First-principles data

HSE06 hybrid DFT predicts that N on O's site next to N on O's site in ZrSiO4 (I41/amd) (charge +1, spin 1/2, about C1 symmetry, nucleus: Zr with 6 O at 2.06 to 2.42 Å and 2 N at 2.16 to 2.25 Å, 2.16 Å from the atom with the most spin) (remark: a lower, rearranged state exists; the isotropic part is numerically unsure by about 3 MHz; the isotropic part lacks core polarization) has a principal ⁹¹Zr hyperfine value (smallest in size) of 3.57 MHz, a principal ⁹¹Zr hyperfine value (middle in size) of 10.8 MHz and a principal ⁹¹Zr hyperfine value (largest in size) of 11.6 MHz.
HSE06 hybrid DFT gives F on O's site next to W on Hf's site in HfZrO4 (Pc) (polar orthorhombic phase, Hf and Zr in alternate (001) planes, charge -1, spin 1, on the O site with 2 Hf and 1 Zr at a mean 2.11 Å, about C1 symmetry, nucleus: Zr with 7 O at 2.04 to 2.28 Å, 3.39 Å from the atom with the most spin) (remark: hardly checked against measurements for such a metal; the isotropic part is numerically unsure by about 3 MHz; the isotropic part lacks core polarization) a principal ⁹¹Zr hyperfine value (smallest in size) of -8.58 MHz, a principal ⁹¹Zr hyperfine value (middle in size) of -9.65 MHz and a principal ⁹¹Zr hyperfine value (largest in size) of -10.5 MHz.